According to rev-vdW-DF2, one iodine atom incorporated on the silicon sublattice in the outermost plane of the silicon-terminated (111) face of CoSi<sub>2</sub> (I relaxes off the site) (remark: this method missed its lab check on pure metals; the thin clean slab is slightly more stable with its upper planes slid) has a substitution energy ΔE<sub>sub</sub> (I source: HI gas minus 0.5 H<sub>2</sub>, Si sink: solid Si) of -0.81 eV and an E<sub>segr</sub> from a like site at 6.1 Å depth to this site (negative if exothermic) of -4.10 eV.
According to DFT-r2SCAN, an O atom (bonded to 3 In and 1 Ga; 2.74 Å from the defect) at an O vacancy holding one H (charge +1; as H on metal; the missing O was bonded to 2 In and 1 Ga; nearest metals Ga at 1.9 Å, In at 2.1 Å, In at 2.5 Å, Ga at 3.5 Å and In at 3.5 Å) in amorphous InGaZnO4 (cooled at 270 K/ps) (remark: such values missed their lab check; a learned potential made the glass) has a ¹⁷O NMR quadrupolar coupling parameter C_Q of 3.13 MHz and an EFG asymmetry parameter η of 0.21.
At the r²SCAN+rVV10 level, the etch step (*O)TiF3 + HF(g) + H2O(g) → *OH + H2O(g) + TiF4(g) (HF breaking the last Ti-O back bond, with H2O as the proton's relay; once the site has reacted with 2 HF; Ti in place of the reacting Si atom; the site also has a dative bond to *OH) on single-silanol-terminated (101) surface of α-cristobalite SiO<sub>2</sub> with a hydroxyl density of 4.9 nm⁻² (1.63 nm² cell) (remark: the saddle covers only a later part of the step) shows a zero-point correction to the activation barrier (from an intermediate) of -0.06 eV and a zero-point correction to the barrier measured from the separated reactants of 0.17 eV.
At the PBEsol ΔSCF on r²SCAN geometries level, Sn on Y's site in cubic Y2O3 (Ia-3) (charge +1, on the Y site with 6 O at 2.28 Å, atom: Y with 6 O at 2.24 to 2.38 Å, 3.5 Å from the defect) (remark: such values missed their lab check, which had only other elements) shows an Y 3d BE shift referenced to the same crystallographic site in the pristine host of 0.35 eV and an Y 3d core-level binding energy shift relative to the average over Y sites in the perfect crystal of 0.33 eV.